First-principles data

bare monoclinic-phase ZrO2 (-111) substrate, W atom (bonded to 6 C) of intact adsorbed W(CO)6, coverage 0.75 per nm² by r2SCAN+rVV10 -> shortest bond length W-C 1.98 Å, longest bond length W-C 2.22 Å, height above the adsorbate-free surface's top heavy atom 2.8 Å